Task: estimate the r²SCAN-D4//ωB97X-D3(BJ) result for the gas-phase ion-pair formation e⁻ + c-C4HF7 → C4HF6⁺ (SMILES F[C]1C(F)C(F)(F)C1(F)F) + F⁻ + e⁻ (parent molecule: heptafluorocyclobutane) (remark: not checked against measurements).
Answer: E<sub>th</sub> (thermochemical, 0 K) 10.96 eV

Task: estimate the rev-vdW-DF2 result for W-site Ti paired with a neighbouring Se vacancy in free-standing ML 2H-WSe<sub>2</sub> (remark: not checked against measurements).
Answer: formation energy when neutral (from hcp Ti, bcc W and solid Se) 1.92 eV

Q: What does r2SCAN give for an O atom (bonded to 1 In, 1 Ga and 1 Zn; to 1 In, 1 Ga and 2 Zn without the defect; 3.55 Å from the defect) at interstitial H (charge +1; as a hydroxyl; nearest metals Ga at 2.4 Å, Ga at 2.4 Å, Zn at 2.4 Å, Ga at 2.7 Å and Zn at 2.8 Å) in amorphous multicomponent oxide with In, Ga and Zn cations in a mole ratio of 1:2:1 (remark: such values missed their lab check; a learned potential made the glass)?
A: The nuclear quadrupole coupling constant C_Q of ¹⁷O is 4.32 MHz and the η (EFG) is 0.68.

Q: What does harmonic transition-state theory on r²SCAN+rVV10//rev-vdW-DF2 give for the elementary step Si<sub>2</sub>H<sub>6</sub>* → SiH<sub>3</sub>SiH<sub>2</sub>* + H* on F-covered Mo(110) with 7.1 preadsorbed F atoms per nm² (lateral cell area: 1.12 nm²) (remark: the same calculation in rev-vdW-DF2 missed its lab check on clean surfaces' barriers; the layer rearranges into a higher form than its reference, and a lower one may exist; an adsorbate has partly split; the barrier may be far too high, as the path may not begin at the reactant's lowest pose)?
A: The log₁₀(k_−1/s⁻¹), reverse step, per site with θ = 1 for each reacting adsorbate, T = 300 °C is 0.0.

Task: estimate the r²SCAN+rVV10 result for the reaction SiMe3(NMe2) → SiMe3* + NMe2* (dissociative adsorption) on InAs(110) clean surface (lateral cell area of 1.57 nm²).
Answer: d(Si–As) at the TS (bond formed) 2.62 angstrom, d(N–In) at the TS (bond formed) 2.26 angstrom, TS bond length of the Si–N bond that is cleaved 2.17 angstrom and lower-bound estimate of the transition structure's imaginary frequency 76 cm^-1

Q: What does PBEsol on rescaled r²SCAN geometries give for interstitial Cl in OsAl [Pm-3m] (most stable site, Cl next to 2 Al and 4 Os, Cl taken from Cl2 gas) (remark: not checked against measurements)?
A: The heat of solution without zero-point correction is 5.65 eV and the heat of solution with the ZPE correction calculated in r2SCAN is 5.70 eV.

Q: What does ωB97X-D3(BJ) give for gaseous MoF2Cl⁻ (quintet, anion of: chlorodifluoromolybdenum)?
A: The center-to-ligand Mo-F separation is 1.978 angstrom, the molybdenum–chlorine distance is 2.409 angstrom, the θ<sub>min</sub>(Cl–Mo–F) is 135 degrees, the largest Cl–Mo–F bond angle is 136 degrees and the F–Mo–F valence angle is 89 degrees.

Task: estimate the transition-state theory with Eckart tunneling on PBE0-D3(BJ)//ωB97X-D3(BJ) result for the exchange reaction WF<sub>6</sub>(g) + SiH<sub>2</sub>Cl<sub>2</sub>(g) → WHF<sub>5</sub>(g) + SiHCl<sub>2</sub>F(g) (remark: not checked against measurements).
Answer: log10(k<sub>∞</sub>/cm³ molecule⁻¹ s⁻¹) at 100 °C -28.8, log10(k<sub>∞</sub>/cm³ molecule⁻¹ s⁻¹) at 200 °C -25.8, log10(k<sub>∞</sub>/cm³ molecule⁻¹ s⁻¹) at 300 °C -23.9 and log10(k<sub>∞</sub>/cm³ molecule⁻¹ s⁻¹) at 400 °C -22.5

Q: What does r2SCAN give for an In atom (neighbours O at 2.06, 2.14, 2.16, 2.21 and 2.26 Å; nearest metal Zn at 3.03 Å; 2.11 Å from the defect) at an O vacancy (charge +1; the missing O was bonded to 1 In, 1 Ga and 2 Zn; nearest metals Zn at 1.8 Å, Zn at 2.1 Å, In at 2.1 Å, Ga at 2.4 Å and Zn at 3.5 Å) in amorphous multicomponent oxide with In, Ga and Zn cations in a mole ratio of 1:1:2 (remark: not checked against measurements; a learned potential made the glass; it may ionize in a larger cell; this method's Ga and In couplings were 30 to 70% too small in two measured radicals; the isotropic part lacks core polarization; this form is never the stable one in HSE06)?
A: The A<sub>iso</sub>(¹¹⁵In) is 251 MHz, the ¹¹⁵In A-tensor principal value (smallest by absolute value) is 243 MHz, the ¹¹⁵In HFCC (intermediate-magnitude principal component) is 244 MHz and the largest-magnitude principal value of the ¹¹⁵In hyperfine tensor is 265 MHz.

Q: What does binary-encounter-Bethe (BEB) theory on Hartree-Fock orbitals with an ωB97M-V threshold give for gaseous Si(SiCl3)Cl (name: chloro(trichlorosilyl)silicon) (remark: not checked against measurements)?
A: The maximum of the total ionization cross section σ<sub>ion</sub>(E) for electron collisions is 17.8 Å² and the electron energy at the peak of the ionisation cross section is 67 eV.

Task: estimate the HSE06 result for the F<sub>O</sub> defect in A-lanthanum oxide (charge 0, spin 1/2, on the O site with 6 La at a mean 2.73 Å, about C3v symmetry, nucleus: La with 7 O at 2.31 to 2.76 Å, 3.97 Å from the atom with the most spin, mean of 3 alike) (remark: this charge is never the stable one; the defect's images may have set the spin's place).
Answer: net unpaired spin inside the atomic Voronoi polyhedron 0.005 electrons, d-orbital spin population in the atom's PAW sphere 0.003 electrons and f-electron spin density integrated over the atomic PAW sphere 0.002 electrons

Q: What does rev-vdW-DF2 give for the dissociation of adsorbed B2 to 2 adsorbed B atoms on the Si termination of IrSi(011) (cell with b < a < c) (remark: this method missed its lab check)?
A: The activation energy from the adsorbed reactant is 1.36 eV.

Task: estimate the PBE0-D3(BJ) result for the gas-phase reaction Ag(OEt) → AgH + MeCHO (remark: not checked against measurements).
Answer: enthalpy of activation at 298 K (one step) 106.2 kJ/mol and S<sub>TS</sub> − S<sub>reactants</sub> at 298 K and 1 bar, single step -1 J/(mol K)

Q: What does r²SCAN-D4//PBE0-D3(BJ) give for the gas-phase reaction Nb(OEt)5 + NH3 → Nb(NH2)(OEt)4 + EtOH (remark: not checked against measurements; the saddle lies below the separated products; the barrier from the reactants' complex may be much higher)?
A: The Δ‡H (one step, 298 K, from separated reactants) is 10.6 kJ/mol.

Q: What does scalar-relativistic r²SCAN give for a single gas-phase pair of neutral Sc and As atoms (lowest-energy electronic solution found, classical scattering integral over the repulsive part of the pair potential, As impact on Sc at rest, energy as E<sub>lab</sub>) (remark: not checked against measurements)?
A: The cross-section for nuclear stopping at an energy of 267 eV is 481 eV Å², the cross-section for nuclear stopping at an energy of 800 eV is 863 eV Å², the cross-section for nuclear stopping at an energy of 2667 eV is 1420 eV Å² and the cross-section for nuclear stopping at an energy of 8000 eV is 2130 eV Å².

Task: estimate the ωB97M-V//ωB97X-D3(BJ) result for the gas-phase dissociative ionization e⁻ + Zr(MeCp)2Me(OMe) → Zr(MeCp)2(OMe) + CH3⁺ + 2 e⁻ (remark: not checked against measurements).
Answer: E<sub>th</sub> (thermochemical, 0 K) 12.28 eV

Task: estimate the HSE06 result for rhombohedral Al<sub>2</sub>Ti<sub>5</sub>C<sub>3</sub> [R-3m, No. 166] (at the r2SCAN equilibrium geometry).
Answer: a-axis ρ₀λ figure of merit in the constant-mean-free-path approximation 13.9 ×10⁻¹⁶ Ω m², (ρ₀λ)_c, constant mean free path 81.3 ×10⁻¹⁶ Ω m² and resistivity times electron mean free path (same λ for all states, from the directional mean of the conductivity) 19.2 ×10⁻¹⁶ Ω m²

Q: What does r²SCAN on r²SCAN+rVV10 geometries give for a surface Ti atom (bonded to 5 N, and to C of the adsorbate; 0.1 Å below the adsorbate-free surface's top heavy atom; one of 2 alike) beside intact adsorbed CoCp(CO)2 on bare TiN(100) (coverage 0.86 per nm²) (remark: partly dissociated, with a bond stretched by over 18%)?
A: The Bader effective charge of titanium in the ground state is 1.83 e, the final-state Bader charge of Ti, including the core-hole charge is 1.45 e and the peak-to-peak variation of the initial-state titanium 2p3/2 shift among like atoms is 0.31 eV.

Task: estimate the binary-encounter-Bethe (BEB) theory on Hartree-Fock orbitals with an ωB97M-V threshold result for gaseous TiBr3 (name: titanium tribromide) (remark: not checked against measurements; its ionization threshold is unsure; Hartree-Fock's electronic state may differ from DFT's).
Answer: total electron-impact ionization cross section at 10 eV 0.0897 Å², total electron-impact ionization cross section at 12 eV 0.347 Å², total electron-impact ionization cross section at 15 eV 2.76 Å², total electron-impact ionization cross section at 20 eV 6.69 Å², total electron-impact ionization cross section at 30 eV 11.1 Å² and total electron-impact ionization cross section at 50 eV 14.2 Å²

Q: What does ωB97M-V/SMD//B3LYP-D4 give for the intermediate in the aqueous cleavage of the Si-C bond of Si(OH)3-CH2SiH3 (a cluster model of SiC or SiCO) by OH⁻ (no further explicit waters, etchant at 1 mol/L, associative path; at this point: adduct)?
A: The Si(central)–C(leaving) Wiberg index is 0.69, the IAO-derived charge of the silicon center is 1.79 e and the IAO charge q(C) of the leaving atom is -1.13 e.

Task: estimate the r²SCAN on HSE06 geometries result for the V<sub>As</sub> defect in zinc-blende gallium arsenide [F-43m, No. 216] (charge 0, spin 1/2, about Cs symmetry, nucleus: Ga with 4 As at 2.45 to 2.46 Å, 4.13 Å from the atom with the most spin) (remark: this charge is never the stable one).
Answer: net unpaired spin inside the atomic Voronoi polyhedron 0.023 electrons

Task: estimate the LAK with a full core hole on r²SCAN geometries result for an O atom (neighbours Ga at 1.88 Å (which has 5 O), Zn at 2.10 Å (5 O), In at 2.14 Å (5 O), In at 2.35 Å (5 O); 2.62 Å from the defect) at an O vacancy (charge 0; the missing O was bonded to 3 In and 1 Zn; nearest metals Zn at 1.6 Å, In at 2.0 Å, In at 2.3 Å, In at 2.5 Å and Zn at 3.0 Å) in amorphous InGaZnO4 (remark: such values missed their lab check; a learned potential made the glass).
Answer: chemical shift of the O K absorption edge onset vs. the same atom with the defect absent -0.74 eV and O K-edge absorption centroid shift relative to the same atom without the defect 0.05 eV

Q: What does a collision-limit estimate on CCSD(T)//PBE0-D3(BJ) give for the gas-phase reaction HfCl2(NH2)2 → HfCl(NH2)2 + Cl (remark: not checked against measurements)?
A: The log10(k∞,max/s⁻¹) at 200 °C is -40.1, the log10(k∞,max/s⁻¹) at 300 °C is -30.2 and the log10(k∞,max/s⁻¹) at 400 °C is -23.2.

Task: estimate the PBE0-D3(BJ)/SMD//B3LYP-D4 result for the aqueous cleavage of the Nb-N bond of NbO(OH)2-NHNbO(OH)2 (a cluster model of the oxidised surface of a nitride of Nb) by F⁻ (3 further explicit waters, etchant at 1 mol/L, a path on which the metal first binds the new group) (remark: this method missed its lab check; the change with temperature is unreliable; the vibrations don't confirm a saddle; the metal has fewer neighbors than in many solids, so may react far more easily than its film; the metal may hold too few waters; ωB97M-V's barriers on metals are below measured ones; forms with a further bridge, which can be much lower, were left out).
Answer: log10 of the Eyring rate constant per bond (s⁻¹) at 80 °C and 1 M etchant 6.4

Task: estimate the HSE06 result for defect complex of an oxygen vacancy and an added hydrogen atom near the a-Al<sub>2</sub>O<sub>3</sub>/a-InGaZnO<sub>4</sub> heterointerface (1.6 Å into the a-InGaZnO<sub>4</sub> from interface 2) (remark: one site in one model; shallow levels aren't counted; the passivant doesn't stay bonded at the defect; includes a wider rearrangement of the stack; its depth differs with its charge).
Answer: stable charge state q for any E<sub>F</sub> in the a-InGaZnO<sub>4</sub> gap 3 e

Task: estimate the transition-state theory on r²SCAN+rVV10 result for (benzene)(1,3-cyclohexadiene)ruthenium adsorbed on a full inhibitor layer of acetylacetone (enol) (bound by Hacac + NH2* → C5H7O2* + NH3; 3.4 per nm²), less one molecule per cell, on amorphous Si3N4 with 4.3 NH2 and 4.3 NH per nm² (1.16 nm² cell) (remark: not checked against measurements; one patch of a glass that a learned potential made; the slab has a lower form; with estimated vibrations).
Answer: Arrhenius activation energy E<sub>a</sub>,des for desorption of the intact molecule, T = 250 °C 0.58 eV, lg(A/s⁻¹) for desorption of the undissociated molecule, T = 250 °C 17.9, log10[k<sub>des</sub>,mol (s⁻¹)] at 150 °C 11.0 and log10[k<sub>des</sub>,mol (s⁻¹)] at 250 °C 12.4

Task: estimate the r2SCAN result for Sn on Si's site in Si2ON2 [Cmc21].
Answer: Bader charge of the Sn atom in charge state 0 2.31 e and Bader charge of the Sn atom in charge state -2 1.42 e

Q: What does HSE06+rVV10 on r²SCAN+rVV10 geometries give for one Sn atom on defect-free freestanding single-layer 1T-ZrS<sub>2</sub> (remark: the same calculation in r2SCAN+rVV10 missed its lab check; may not be converged)?
A: The E<sub>sheet</sub> + E<sub>free</sub> atom − E<sub>sheet</sub>+atom at the most stable site is 2.33 eV and the saddle-point energy for permeation relative to the free atom is 1.50 eV.

Task: estimate the PBEsol result for polar orthorhombic ZrO<sub>2</sub> (space group 29) with cation-site Lu at 6.25% and compensating O vacancies on 1.56% of the O sublattice (stress-free boundary conditions, one quasirandom Zr<sub>30</sub>Lu<sub>2</sub>O<sub>63</sub> simulation cell, whole-cell polarization switching that swaps polar and spacer layers) (remark: the same calculation in r2SCAN+rVV10 missed its lab check; real films switch at far lower fields).
Answer: intrinsic switching field from the maximum slope of the energy path, forward 7.7 MV/cm and homogeneous-switching coercive field from the path's steepest slope, backward 6.5 MV/cm

Q: What does unimolecular rate theory on ωB97M-V//PBE0-D3(BJ) give for gaseous MoF5 (N<sub>2</sub> bath gas at 100 Pa, reactant at 10 Pa) (remark: this method missed its lab check on main-group rates; faster routes may be missing)?
A: The log10 of an upper bound on the total one-step unimolecular decomposition rate in s⁻¹ at 100 °C is -39.2, the log10 of an upper bound on the total one-step unimolecular decomposition rate in s⁻¹ at 200 °C is -25.5, the log10 of an upper bound on the total one-step unimolecular decomposition rate in s⁻¹ at 300 °C is -18.1 and the log10 of an upper bound on the total one-step unimolecular decomposition rate in s⁻¹ at 400 °C is -12.9.

Task: estimate the r²SCAN-D4//ωB97X-D3(BJ) result for gaseous Ta(NtBu)Br2⁻ (singlet, anion of: dibromo(tert-butylimido)tantalum) (remark: a ground state's spin is unsure).
Answer: electronic energy of the triplet state with respect to the singlet state 0.08 eV

Task: estimate the r2SCAN result for substitutional hydrogen on an oxygen site (H_O) in amorphous Ga<sub>2</sub>O<sub>3</sub> (H attached to Ga at a distance of 1.55 Å, q = 0, no O closer to H than the one at 2.52 Å) (remark: a learned potential made the glass).
Answer: Bader atomic charge of H -0.39 e